With PBE, we obtain for Be₃OsV₃ [P6mm] a theoretical density of 7.77 g/cm3, a decomposition energy (negative if stable) of 72 meV atom⁻¹, a cohesive energy of 5.32 eV atom⁻¹ and a total density of states (TDOS) at EF of 1.11 per eV per atom.

Calculations on BrCl₂CsSr [Cmcm] with r²SCAN+rVV10 yield a net magnetic moment μ of 0.00 Bohr magnetons per atom.

Calculations on Li4Sn [R-3m] with r²SCAN yield a shear modulus of 14.7 GPa and a Young's modulus of 37 GPa.

Calculations on Co₆HPt₂ [P3̄m1] with r²SCAN yield a net magnetic moment μ of 1.32 Bohr magnetons per atom.

With PBE, we obtain for F₆NiRh [R3̄] a formation energy per atom of -1.60 eV atom⁻¹.

With r²SCAN+U, we obtain for tavorite FFeO₄S [C2/c] a calculated smallest direct band-gap energy Eg,dir of 2.65 eV.

Calculations on Mg₂NiRu₃Sn₂ [R3m] with the RPA on formation and cohesion (on PBEsol's orbitals) (remark: from white Sn) yield a formation energy from exact exchange plus RPA correlation (EXX+RPA) of -0.23 eV atom⁻¹.

With HSE06, we obtain for N3I [P21/m] a calculated smallest direct band-gap energy Eg,dir of 3.04 eV.

With r²SCAN, we obtain for F₈GeMn [Imm2] (element: Li) an average binding energy of interstitial Li of 5.39 eV atom⁻¹, an average Li intercalation voltage of 5.39 V, a ΔV/V0 on Li insertion of 14.1 %, an inserted Li per f.u. of 1 and an energy above competing phases after full Li insertion of 39 meV atom⁻¹.

Calculations on LiNi2F6 [R3] with r²SCAN+U (remark: the magnetic order is undecided) yield a net magnetic moment μ of 0.33 Bohr magnetons per atom.

Calculations on MnO₄Sn [I4₁md] with r²SCAN yield a maximum local moment m_max of 2.49 μB, a net magnetization of 0.00 T and a lowest energy among non-FM spin configurations, referenced to FM of -16 meV per magnetic atom.

With r²SCAN, we obtain for BPt₂ [P4₁] (no spin) a formation energy per atom of -0.27 eV atom⁻¹.

With HSEsol, we obtain for Cs₂P₂Si [Ibam] a formation energy per atom of -0.57 eV atom⁻¹.

With r²SCAN, we obtain for Au₂Ga₂Sr [Pmmn] a net magnetic moment μ of 0.00 Bohr magnetons per atom.

Calculations on IrSiU [Cmcm] with r²SCAN yield a formation energy per atom of -0.83 eV atom⁻¹.

With r²SCAN0, we obtain for F₃Li₂Rb [I4/mmm] a net magnetic moment μ of 0.00 Bohr magnetons per atom.

Calculations on F₂K [I4/mmm] with r²SCAN yield a calculated smallest direct band-gap energy Eg,dir of 2.16 eV.

With r²SCAN+U, we obtain for K₃MnNi₃O₈ [C2/m] an atomic volume of 12.2 Å³ per atom.

With r²SCAN, we obtain for Cs₂F₆KNi [Fm3̄m] a F₂ release energy of 4.49 eV per molecule and a mass of F₂ liberated in step 1 per unit mass of starting material of 4.0 %.

Calculations on Cu₂ReTi₂ [I4/mmm] (element: H) with r²SCAN yield an average binding energy of interstitial H of -0.12 eV atom⁻¹, a ΔV/V0 on H insertion of 30.7 %, an inserted H per f.u. of 4 and an energy above competing phases after full H insertion of 233 meV atom⁻¹.

With r²SCAN+rVV10, we obtain for Rb2Na3IO6 [C2/m] a formation energy per atom of -1.43 eV atom⁻¹.

With r²SCAN, we obtain for CaSr [Fd3̄m] a maximum local moment m_max of 0.13 μB, a net magnetization of 0.05 T, an absolute DOS spin polarization at EF of 14 % and a lowest energy among non-FM spin configurations, referenced to FM of 14 meV per magnetic atom.

With r²SCAN, we obtain for BiF₆Rb [R3̄] an average potential for lithium uptake down to 1.5 V of 3.47 V, a Li storage capacity down to 1.5 V of 361 mAh/g and a volume change on Li uptake down to 1.5 V of 24 %.

Calculations on BaCoLaNiO₆ [R3̄] with r²SCAN+U yield a maximum local moment m_max of 2.36 μB, a net magnetization of 0.10 T and a lowest energy among non-FM spin configurations, referenced to FM of -4 meV per magnetic atom.